First-principles data

Q: What does r2SCAN + a Boltzmann size-effect model give for LuNi2Si2 (I4/mmm) (J ∥ [010] on (100), single crystal, Fuchs-Sondheimer-type diffuse surfaces with p = 0) (remark: not checked against measurements; its bulk resistivity comes from a calculation that missed its lab check)?
A: The ρ_film (5 nm, 295 K) is 33.8 μΩ·cm, the ρ_film (10 nm, 295 K) is 27.0 μΩ·cm and the ρ_film (20 nm, 295 K) is 23.6 μΩ·cm.

Task: estimate the r2SCAN + a Boltzmann size-effect model result for Ti2AlC MAX phase (P63/mmc) (J ⟂ [11-20] within the (0001) surface plane, single crystal, Fuchs-Sondheimer-type diffuse surfaces with p = 0) (remark: not checked against measurements; its bulk resistivity comes from a calculation that missed its lab check).
Answer: ρ_film (5 nm, 295 K) 11.7 μΩ·cm, ρ_film (10 nm, 295 K) 10.0 μΩ·cm and ρ_film (20 nm, 295 K) 9.14 μΩ·cm

Task: estimate the r2SCAN + SOC + a Boltzmann size-effect model result for ScPd (Pm-3m) (monocrystalline, zero surface specularity, mean over crystallographic orientations) (remark: not checked against measurements; its bulk resistivity comes from a calculation that missed its lab check).
Answer: ρ_film (5 nm, 295 K) 18.7 μΩ·cm, ρ_film (10 nm, 295 K) 14.5 μΩ·cm, ρ_film (20 nm, 295 K) 12.4 μΩ·cm and ρ_film (50 nm, 295 K) 11.2 μΩ·cm

Q: What does r2SCAN + a Boltzmann size-effect model give for Ni3Sn (Pmmn) ((111) top surface, current along [10-1], single crystal, fully diffuse surfaces, setting with a < b) (remark: not checked against measurements; its bulk resistivity comes from a calculation that missed its lab check)?
A: The ρ_film (5 nm, 295 K) is 16.3 μΩ·cm, the ρ_film (10 nm, 295 K) is 12.0 μΩ·cm and the ρ_film (20 nm, 295 K) is 9.60 μΩ·cm.

Task: estimate the r2SCAN + a Boltzmann size-effect model result for Mg2Rh (I4/mmm) ((100) top surface, current in that plane and perpendicular to [010], single crystal with fully diffuse surfaces) (remark: not checked against measurements; its bulk resistivity comes from a calculation that missed its lab check).
Answer: ρ_film (5 nm, 295 K) 16.0 μΩ·cm, ρ_film (10 nm, 295 K) 10.3 μΩ·cm and ρ_film (20 nm, 295 K) 7.37 μΩ·cm

Q: What does r2SCAN + a Boltzmann size-effect model give for CrB-type HfAl (Cmcm) ((110) top surface, current in that plane and perpendicular to [001], single crystal with fully diffuse surfaces) (remark: not checked against measurements; its bulk resistivity comes from a calculation that missed its lab check)?
A: The ρ_film (5 nm, 295 K) is 67.0 μΩ·cm, the ρ_film (10 nm, 295 K) is 53.8 μΩ·cm and the ρ_film (20 nm, 295 K) is 47.2 μΩ·cm.

Task: estimate the r2SCAN + a Boltzmann size-effect model result for PdIn (Pm-3m) (J ∥ [100] on (001), single crystal, Fuchs-Sondheimer-type diffuse surfaces with p = 0) (remark: not checked against measurements; its bulk resistivity comes from a calculation that missed its lab check).
Answer: ρ_film (5 nm, 295 K) 21.1 μΩ·cm, ρ_film (10 nm, 295 K) 15.8 μΩ·cm and ρ_film (20 nm, 295 K) 12.9 μΩ·cm

Task: estimate the r2SCAN + a Boltzmann size-effect model result for 9R Li (R-3m) (averaged over orientations, single crystal with fully diffuse surfaces).
Answer: ρ_film (5 nm, 295 K) 18.5 μΩ·cm, ρ_film (10 nm, 295 K) 13.9 μΩ·cm, ρ_film (20 nm, 295 K) 11.5 μΩ·cm and ρ_film (50 nm, 295 K) 10.0 μΩ·cm

Task: estimate the r2SCAN + a Boltzmann size-effect model result for rutile-type IrO2 (J ⟂ [001] within the (110) surface plane, single crystal, Fuchs-Sondheimer-type diffuse surfaces with p = 0) (remark: not checked against measurements; its bulk resistivity comes from a calculation that missed its lab check).
Answer: ρ_film (5 nm, 295 K) 13.3 μΩ·cm, ρ_film (10 nm, 295 K) 10.6 μΩ·cm and ρ_film (20 nm, 295 K) 8.94 μΩ·cm

Q: What does PBEsol + a Boltzmann size-effect model give for LaOs2Si2 (I4/mmm) (monocrystalline, zero surface specularity, mean over crystallographic orientations) (remark: not checked against measurements; its bulk resistivity comes from a calculation that missed its lab check)?
A: The ρ_film (5 nm, 295 K) is 35.6 μΩ·cm, the ρ_film (10 nm, 295 K) is 27.5 μΩ·cm, the ρ_film (20 nm, 295 K) is 23.3 μΩ·cm and the ρ_film (50 nm, 295 K) is 20.9 μΩ·cm.

Q: What does RPBE + a Boltzmann size-effect model give for Li5Ni3N3 (P-62m) (monocrystalline, zero surface specularity, mean over crystallographic orientations) (remark: not checked against measurements; its bulk resistivity comes from a calculation that missed its lab check)?
A: The ρ_film (5 nm, 295 K) is 305 μΩ·cm, the ρ_film (10 nm, 295 K) is 169 μΩ·cm, the ρ_film (20 nm, 295 K) is 99.9 μΩ·cm and the ρ_film (50 nm, 295 K) is 59.0 μΩ·cm.

Q: What does r2SCAN + a Boltzmann size-effect model give for body-centered cubic Mo (J ⟂ [100] within the (001) surface plane, single crystal, Fuchs-Sondheimer-type diffuse surfaces with p = 0)?
A: The ρ_film (5 nm, 295 K) is 12.2 μΩ·cm, the ρ_film (10 nm, 295 K) is 8.94 μΩ·cm and the ρ_film (20 nm, 295 K) is 7.09 μΩ·cm.

Q: What does r2SCAN + a Boltzmann size-effect model give for AuAl (P21/m) (J ∥ [100] on (010), single crystal, Fuchs-Sondheimer-type diffuse surfaces with p = 0) (remark: not checked against measurements; its bulk resistivity comes from a calculation that missed its lab check)?
A: The ρ_film (5 nm, 295 K) is 29.7 μΩ·cm, the ρ_film (10 nm, 295 K) is 24.4 μΩ·cm and the ρ_film (20 nm, 295 K) is 21.5 μΩ·cm.

Task: estimate the r2SCAN + a Boltzmann size-effect model result for D022 Al3Ta (J ∥ [010] on (100), single crystal, diffuse surfaces with p = 0, Strukturbericht D0_22) (remark: not checked against measurements; its bulk resistivity comes from a calculation that missed its lab check).
Answer: ρ_film (5 nm, 295 K) 92.1 μΩ·cm, ρ_film (10 nm, 295 K) 61.5 μΩ·cm and ρ_film (20 nm, 295 K) 43.7 μΩ·cm

Q: What does RPBE + a Boltzmann size-effect model give for Au2TiAl (Fm-3m) ((110) top surface, current along [1-10], single crystal with fully diffuse surfaces) (remark: not checked against measurements; its bulk resistivity comes from a calculation that missed its lab check; the lattice has imaginary phonons at 295 K in one or more functionals)?
A: The ρ_film (5 nm, 295 K) is 64.6 μΩ·cm, the ρ_film (10 nm, 295 K) is 57.6 μΩ·cm and the ρ_film (20 nm, 295 K) is 54.4 μΩ·cm.

Task: estimate the r2SCAN + a Boltzmann size-effect model result for LuPdIn (P-62m) (J ∥ [0001] on (11-20), single crystal, Fuchs-Sondheimer-type diffuse surfaces with p = 0) (remark: not checked against measurements; its bulk resistivity comes from a calculation that missed its lab check; the phonons aren't converged).
Answer: ρ_film (5 nm, 295 K) 29.1 μΩ·cm, ρ_film (10 nm, 295 K) 27.1 μΩ·cm and ρ_film (20 nm, 295 K) 26.2 μΩ·cm

Task: estimate the r2SCAN + a Boltzmann size-effect model result for Al2NiSc (Cmcm) ((110) top surface, current along [1-10], single crystal with fully diffuse surfaces) (remark: not checked against measurements; its bulk resistivity comes from a calculation that missed its lab check).
Answer: ρ_film (5 nm, 295 K) 37.7 μΩ·cm, ρ_film (10 nm, 295 K) 28.7 μΩ·cm and ρ_film (20 nm, 295 K) 24.0 μΩ·cm

Task: estimate the r2SCAN + a Boltzmann size-effect model result for rocksalt SnAs (Fm-3m) (J ∥ [10-1] on (111), single crystal, Fuchs-Sondheimer-type diffuse surfaces with p = 0) (remark: not checked against measurements; its bulk resistivity comes from a calculation that missed its lab check; the phonons aren't converged).
Answer: ρ_film (5 nm, 295 K) 22.7 μΩ·cm, ρ_film (10 nm, 295 K) 15.8 μΩ·cm and ρ_film (20 nm, 295 K) 12.4 μΩ·cm

Q: What does PBEsol + a Boltzmann size-effect model give for CuAuSn (I4/mmm) (averaged over orientations, single crystal with fully diffuse surfaces) (remark: not checked against measurements; its bulk resistivity comes from a calculation that missed its lab check)?
A: The ρ_film (5 nm, 295 K) is 21.9 μΩ·cm, the ρ_film (10 nm, 295 K) is 16.5 μΩ·cm, the ρ_film (20 nm, 295 K) is 13.5 μΩ·cm and the ρ_film (50 nm, 295 K) is 11.8 μΩ·cm.

Q: What does r2SCAN + a Boltzmann size-effect model give for Au2InGa2 (P63/mmc) ((10-11) top surface, current in that plane and perpendicular to [-12-10], single crystal with fully diffuse surfaces) (remark: not checked against measurements; its bulk resistivity comes from a calculation that missed its lab check)?
A: The ρ_film (5 nm, 295 K) is 43.4 μΩ·cm, the ρ_film (10 nm, 295 K) is 32.0 μΩ·cm and the ρ_film (20 nm, 295 K) is 25.8 μΩ·cm.

Task: estimate the PBEsol + a Boltzmann size-effect model result for MoPt2 (Immm) ((100) top surface, current in that plane and perpendicular to [010], single crystal with fully diffuse surfaces) (remark: not checked against measurements; its bulk resistivity comes from a calculation that missed its lab check; the lattice has imaginary phonons at 295 K in one or more functionals).
Answer: ρ_film (5 nm, 295 K) 42.2 μΩ·cm, ρ_film (10 nm, 295 K) 33.6 μΩ·cm and ρ_film (20 nm, 295 K) 29.1 μΩ·cm

Task: estimate the r2SCAN + a Boltzmann size-effect model result for Pt2Si (I4/mmm) (J ⟂ [1-10] within the (111) surface plane, single crystal, Fuchs-Sondheimer-type diffuse surfaces with p = 0) (remark: not checked against measurements; its bulk resistivity comes from a calculation that missed its lab check).
Answer: ρ_film (5 nm, 295 K) 10.1 μΩ·cm, ρ_film (10 nm, 295 K) 7.28 μΩ·cm and ρ_film (20 nm, 295 K) 5.62 μΩ·cm

Q: What does RPBE + a Boltzmann size-effect model give for Pb (Fm-3m) (averaged over orientations, single crystal with fully diffuse surfaces) (remark: the lattice has imaginary phonons at 295 K in one or more functionals)?
A: The ρ_film (5 nm, 295 K) is 24.6 μΩ·cm, the ρ_film (10 nm, 295 K) is 20.1 μΩ·cm, the ρ_film (20 nm, 295 K) is 17.8 μΩ·cm and the ρ_film (50 nm, 295 K) is 16.6 μΩ·cm.

Task: estimate the r2SCAN + a Boltzmann size-effect model result for L12 Al3Lu (J ∥ [100] on (001), single crystal, Fuchs-Sondheimer-type diffuse surfaces with p = 0) (remark: not checked against measurements; its bulk resistivity comes from a calculation that missed its lab check).
Answer: ρ_film (5 nm, 295 K) 18.6 μΩ·cm, ρ_film (10 nm, 295 K) 13.4 μΩ·cm and ρ_film (20 nm, 295 K) 10.2 μΩ·cm

Q: What does RPBE + a Boltzmann size-effect model give for L12 Mg3In (Pm-3m) (monocrystalline, zero surface specularity, mean over crystallographic orientations) (remark: not checked against measurements; its bulk resistivity comes from a calculation that missed its lab check)?
A: The ρ_film (5 nm, 295 K) is 14.6 μΩ·cm, the ρ_film (10 nm, 295 K) is 10.6 μΩ·cm, the ρ_film (20 nm, 295 K) is 8.40 μΩ·cm and the ρ_film (50 nm, 295 K) is 7.05 μΩ·cm.

Q: What does r2SCAN + a Boltzmann size-effect model give for RhSi (Pnma) ((101) top surface, current in that plane and perpendicular to [010], single crystal with fully diffuse surfaces) (remark: not checked against measurements; its bulk resistivity comes from a calculation that missed its lab check)?
A: The ρ_film (5 nm, 295 K) is 193 μΩ·cm, the ρ_film (10 nm, 295 K) is 168 μΩ·cm and the ρ_film (20 nm, 295 K) is 155 μΩ·cm.

Q: What does r2SCAN + a Boltzmann size-effect model give for PdBi (P63/mmc) (J ⟂ [-12-10] within the (10-10) surface plane, single crystal, Fuchs-Sondheimer-type diffuse surfaces with p = 0) (remark: not checked against measurements; its bulk resistivity comes from a calculation that missed its lab check)?
A: The ρ_film (5 nm, 295 K) is 24.9 μΩ·cm, the ρ_film (10 nm, 295 K) is 19.4 μΩ·cm and the ρ_film (20 nm, 295 K) is 16.0 μΩ·cm.

Task: estimate the RPBE + a Boltzmann size-effect model result for fluorite-type PtAl2 (Fm-3m) (averaged over orientations, single crystal with fully diffuse surfaces) (remark: not checked against measurements; its bulk resistivity comes from a calculation that missed its lab check).
Answer: ρ_film (5 nm, 295 K) 15.2 μΩ·cm, ρ_film (10 nm, 295 K) 11.3 μΩ·cm, ρ_film (20 nm, 295 K) 9.23 μΩ·cm and ρ_film (50 nm, 295 K) 7.96 μΩ·cm

Task: estimate the r2SCAN + a Boltzmann size-effect model result for Ta2Si (I4/mcm) (J ∥ [001] on (110), single crystal, Fuchs-Sondheimer-type diffuse surfaces with p = 0) (remark: not checked against measurements; its bulk resistivity comes from a calculation that missed its lab check).
Answer: ρ_film (5 nm, 295 K) 37.0 μΩ·cm, ρ_film (10 nm, 295 K) 32.6 μΩ·cm and ρ_film (20 nm, 295 K) 30.2 μΩ·cm

Task: estimate the r2SCAN + SOC + a Boltzmann size-effect model result for ZrSi2 (Cmcm) (averaged over orientations, single crystal with fully diffuse surfaces) (remark: not checked against measurements; its bulk resistivity comes from a calculation that missed its lab check).
Answer: ρ_film (5 nm, 295 K) 46.8 μΩ·cm, ρ_film (10 nm, 295 K) 34.1 μΩ·cm, ρ_film (20 nm, 295 K) 27.1 μΩ·cm and ρ_film (50 nm, 295 K) 22.8 μΩ·cm

Task: estimate the RPBE + a Boltzmann size-effect model result for LuIr3B2 (P6/mmm) (J ⟂ [0001] within the (10-10) surface plane, single crystal, Fuchs-Sondheimer-type diffuse surfaces with p = 0) (remark: not checked against measurements; its bulk resistivity comes from a calculation that missed its lab check; the phonons aren't converged; the lattice has imaginary phonons at 295 K in one or more functionals).
Answer: ρ_film (5 nm, 295 K) 147 μΩ·cm, ρ_film (10 nm, 295 K) 131 μΩ·cm and ρ_film (20 nm, 295 K) 123 μΩ·cm

Q: What does PBEsol + a Boltzmann size-effect model give for D022 VNi3 (monocrystalline, zero surface specularity, mean over crystallographic orientations) (remark: not checked against measurements; its bulk resistivity comes from a calculation that missed its lab check)?
A: The ρ_film (5 nm, 295 K) is 25.3 μΩ·cm, the ρ_film (10 nm, 295 K) is 19.6 μΩ·cm, the ρ_film (20 nm, 295 K) is 16.6 μΩ·cm and the ρ_film (50 nm, 295 K) is 14.8 μΩ·cm.